Simulation summary

formula & symmetry & system & theory & remark & surface energy [J m⁻²] \\
\hline
Sc$_3$ZnGa$_3$Ge$_2$ & P-62m & (10-10) slab, 11.8-Å-thick slab & r2SCAN+D3(BJ) & - & 1.28 \\
CaZn2Sb2 & P-3m1 & (10-11) surface, 6.8 Å film & LDA & doubtful: it includes the strain energy of another functional's geometry & 0.43 \\
Zr$_4$Ru & I4/m & (1 1 0) slab, 11.0-Å-thick slab & HSEsol & doubtful: it includes the strain energy of another functional's geometry & 1.71 \\
Co$_4$Pt$_2$Cu & R-3m & (11-20) slab, 3.9-Å-thick slab & r²SCAN & doubtful: it includes the strain energy of another functional's geometry & 2.05 \\